{"compound": "C5H5O3N", "space_group": "P-1, no. 2", "method": "r2SCAN+rVV10 shifted to the HSE06 gap", "refractive index at long wavelengths": 1.71, "electronic permittivity": 2.91, "refractive index at 589 nm": 1.74, "birefringence at long wavelengths": 0.384, "birefringence at 589 nm": 0.418, "Abbe number": 31}